First-principles data

Compound  Space group  Case  Method  Remark  Work function [eV]
CaAuIn (100)  Pnma  10.9 Å thick film  WC  -  2.14
Pd6Cu5Ge  -  (010) thin film, thickness: approx. 13 Å, indexing: ordered cell, substitution: Ni for outermost Cu  DFT (r2SCAN)  doubtful  4.85
CaPdCuGa  R3m  (11-20) surface, 17.1 Å film  hybrid DFT (HSE06)  -  3.79
RuRh2Co (11-20)  R-3m  7.9 Å thick film  DFT (PBEsol)  -  4.47
CoCu2Al  C2/m  (010) surface, 4.0 Å film  DFT (r2SCAN)  -  4.27
CsCl-type ZrCo (110)  -  13.3 Å thick film  DFT (PBEsol)  not the ground state  3.83
Sc3Pd7 (100)  C2/m  7.0 Å thick film  DFT (r2SCAN)  -  3.64
Sr6GeN2  C2/m  (010) surface, 10.5 Å film  DFT (r2SCAN)  -  2.55
Sc2Co3Si (10-10)  P63/mmc  12.9 Å thick film  DFT (r2SCAN)  -  3.60
Ga3AlBAs5  Imm2  (100) surface, 5.8 Å film  DFT (PBEsol)  doubtful  4.97
BaLaPd2Ga2  -  (11-20) film, about 9 Å thick  WC  -  2.55
ScZrS (100)  P4/nmm  3.6 Å thick film  DFT (r2SCAN)  -  3.22
ZrIrSi (100)  Pnma  9.8 Å thick film  DFT (r2SCAN)  -  4.83
Sr2Ca6Ir (111)  Fm-3m  19.5 Å thick film  r²SCAN+SOC  -  2.75
KAgInCl6 (100)  C2  10.4 Å thick film  r²SCAN+SOC  -  6.70
SrPd2Si2  -  (100) thin film, ≈8 Å thick, Pd → Zn substitution at the outermost Pd sites  TM  -  3.79
Ca2Mn2P2N  C2/m  (010) surface, 3.7 Å film  DFT (PBEsol)  -  3.86
Co3Ag2Al (100)  C2/m  16.2 Å thick film  DFT (PBEsol)  doubtful: the cells may differ in a second way, such as a distortion that only some of them made, so their differences needn't come from the stated change  4.33
HfZrS2Te2  P2/m  2D sheet, 2L  r²SCAN+D3(BJ)-ATM  -  5.11
ScIrO4 (001)  P21/c  10.6 Å thick film  DFT (PBEsol)  -  5.53
CaY3  -  (0001) film, about 11 Å thick ({0001} on the underlying hexagonal axes), with Mg for the outermost Ca  DFT (r2SCAN)  -  3.24
Hf6In5Sb (010)  Cmmm  19.8 Å thick film  DFT (PBEsol)  -  3.91
Ru2Rh (10-11)  P-3m1  9.2 Å thick film  DFT (r2SCAN)  -  4.84
Nb3MoRu  Cmcm  (010) surface, 16.1 Å film  r²SCAN+SOC  -  4.02